Simulation summary

Compound & Space group & System & Functional & Remark & Result & expt. \\
\hline
AlGaP (Al fraction 0.6875)/AlGaP (Al fraction 0.1875) interface, (001) orientation, at the in-plane lattice constant of GaP & - & - & HSE06 + spin-orbit coupling & - & electron barrier from the first layer into the second 0.322 eV; hole barrier from the first layer into the second -0.292 eV; theoretical first layer's gap 2.203 eV; theoretical second layer's gap 2.233 eV & - \\
HfGe2 (010)/Cs2S (100) & - & - & r²SCAN+rVV10 & - & shortest distance across 3.87 Å; interface dipole 1.93 eV & - \\
rhombohedral Al2O3 (0001)/1L MoS2 & - & - & r²SCAN+rVV10 & an idealized interface; this method failed its lab check & inverse interface capacitance with relaxed ions -0.7 m²/F; added equivalent oxide thickness with relaxed ions -0.3 Å & - \\
TiTe2 (0001)/As (0001) & - & - & r²SCAN+rVV10 & - & work of separation 0.46 J/m²; shortest distance across 3.55 Å; contact potential 0.58 eV & - \\
XeF3 (010)/cubic CdSe (100) & - & - & r²SCAN+rVV10 & - & work of separation 1.62 J/m²; shortest distance across 1.82 Å; interface dipole -0.89 eV & - \\
cubic LaAlO3 (110)/TiAl (110) & - & - & r²SCAN+rVV10 & this method missed its lab check & static permittivity of the film's bulk crystal along the normal 29.5; electronic permittivity of the film's bulk crystal along the normal 4.48 & - \\
6H-SiC (0001) covered by IrGa & - & - & r2SCAN & - & interface energy 0.92 J/m² & - \\
Ge(001)/NiGe(001) heterointerface with Sb atoms occupying Ge sites & - & 1.03 × 10¹⁴ atoms per square centimeter & r2SCAN & the Fermi level reaches a band edge; an idealized interface; this method failed its lab check & shift of the electron barrier (doped less clean) -0.01 eV & - \\
W_Ni at the NiSi(010)/Si(001) interface & - & 1.69 × 10¹⁴ atoms per square centimeter & HSE06 & an idealized interface; the same calculation in r2SCAN failed its lab check & segregation energy (from the interior of NiSi) -0.66 eV; shift of the electron barrier (doped less clean) 0.07 eV & - \\
amorphous SiO2/largely crystalline HfO2 with an oxide layer of 75% Lu and 25% W & - & - & r2SCAN & a learned potential made the glass & threshold shift -0.104 V; added thickness 2.900 Å; energy per cation from its crystalline oxide 0.099 eV & - \\
CaCrO4 (110) on top of CaH2 (001) & - & - & r²SCAN+rVV10 with HSE06 band edges & - & valence offset (film less substrate) -2.71 eV; conduction offset (film less substrate) -3.28 eV & - \\
GaN with an a-Hf0.7Al0.3O1.35N0.34 overlayer & - & - & r²SCAN with hybrid band edges & a learned potential made the glass; this method failed a lab check: barrier for electrons & electron barrier 1.656 eV & - \\
AgAlSe2 (103)/CuInSe2 (103), fit 2 & - & - & r²SCAN+rVV10 & - & work of separation 1.45 J/m²; shortest distance across 2.40 Å; interface dipole 0.57 eV & - \\
Fm-3m MgS(100) on P-4m2 AlInAs2(001) [zincblende (100)] & - & - & r²SCAN+rVV10 & - & work of separation 0.43 J/m²; shortest distance across 2.74 Å; interface dipole -0.57 eV & - \\
GaN with an a-Si0.8Al0.2O1.9 overlayer & - & - & dielectric-dependent PBE0 & a learned potential made the glass & theoretical insulator gap 8.977 eV & - \\
BaSrTi2O6 (110) [perovskite (100)]/Ba2MgWO6 (100) & - & - & r²SCAN+rVV10 & - & work of separation 2.91 J/m²; shortest distance across 1.86 Å; interface dipole 2.63 eV & - \\
cubic CdS (100) on top of cubic CdSe (100), fit 4 & - & - & r²SCAN+rVV10 with HSE06 band edges & this method missed its lab check & conduction offset (film less substrate) 0.21 eV & - \\
film of Pt (001) on BiOCl (001) & - & - & r²SCAN+rVV10 with HSE06 band edges & - & electron barrier 0.34 eV & - \\
film of Au (001) on baddeleyite-structured HfO2 (111) & - & - & r²SCAN+rVV10 with HSE06 band edges & - & electron barrier 2.30 eV & Au on HfO2: Schottky barrier for electrons 3.7 eV (ALD film on (100) Si, internal photoemission) \\
4H-SiC (000-1) covered by CuGa2 & - & - & r²SCAN with HSE06 band edges & this method failed its lab check & electron barrier 1.98 eV; hole barrier 1.16 eV & - \\
ZrNi3 (0001)/RbNdSe2 (0001) & - & - & r²SCAN+rVV10 & this method failed a lab check: work of separation & work of separation 0.35 J/m² & - \\
AlGaAs2 (112) [zincblende (110)]/cubic GaN (110) & - & - & r²SCAN+rVV10 & - & work of separation 1.65 J/m²; shortest distance across 1.86 Å; interface dipole 0.23 eV & - \\
RbErS2 (0001) on top of Bi2Se3 (0001) & - & - & r²SCAN+rVV10 with HSE06 band edges & 4f levels left out & valence offset (film less substrate) 0.89 eV & - \\
WSe2 (tungsten diselenide) & P63/mmc & - & r2SCAN & a coarse k-mesh leaves it low & electronic permittivity 14.4 & - \\
crystalline WAlN2 on top of a-ZrO2, interfacial oxygen 4.5 nm⁻² & - & - & r²SCAN with HSE06 band edges & a learned potential made the glass; doubtful & hole barrier 3.881 eV & - \\
4H-SiC with an a-Ta0.8Hf0.2O2.4 overlayer & - & - & r2SCAN & a learned potential made the glass & insulator density 7.209 g/cm³; insulator's optical permittivity 3.856 & - \\
ZnTe (110) on top of AgAlTe2 (110) & - & - & HSE06 & not checked against measurements & valence offset (film less substrate) -0.01 eV; conduction offset (film less substrate) 0.06 eV & - \\
orthorhombic BaTiO3 (010) on top of SiGe (110) & - & - & r²SCAN+rVV10 with HSE06 band edges & - & valence offset (film less substrate) -3.33 eV; conduction offset (film less substrate) -0.83 eV & - \\
film of AgMg (110) on corundum-structured Ga2O3 (11−20) & - & - & r²SCAN+rVV10 with HSE06 band edges & - & electron barrier 0.51 eV & - \\
GaN with an a-Al0.9Sn0.1O1.55 overlayer & - & - & r²SCAN with hybrid band edges & a learned potential made the glass & hole barrier 1.617 eV & - \\
diamond (001) covered by Ti3Pd5 & - & - & r2SCAN & - & interface energy 3.51 J/m² & - \\
Ti3Au on c-BN(001) & - & - & r²SCAN with HSE06 band edges & this method failed its lab check & electron barrier 3.14 eV; hole barrier 2.64 eV & - \\